Simulation summary

| Crystal | System | Method | Remark | ⁹¹Zr dipolar hyperfine term T (A∥ = a_iso + 2T) [MHz] |
|---|---|---|---|---|
| m-ZrO2 | Cl_O-Vac_O, charge -2, spin 1/2, on the O site with 4 Zr at a mean 2.21 Å and the O site with 3 Zr at a mean 2.09 Å, about C1 symmetry, nucleus: Zr with 5 O at 2.13 to 2.45 Å and 1 Cl at 2.41 Å, 3.19 Å from the atom with the most spin | r2SCAN on HSE06 geometries | hardly checked against measurements for such a metal; the orbital term is left out, and may be large; the isotropic part lacks core polarization; in a test radical the isotropic part was over 25% off the all-electron value | 5.60 |